| formula | space group | system | theory | remark | result |
|---|---|---|---|---|---|
| Al<sub>7</sub>PSb<sub>6</sub> | I-4m2, no. 119 | - | r²SCAN | without LO-TO splitting | highest zone-center phonon frequency 381 cm-1 |
| CdSiPBi | I212121 | -1.2% uniaxial strain along [010] | r²SCAN | - | longest distance from Cd to its first shell of neighbours 2.846 Å; mean transverse strain 0.441 % |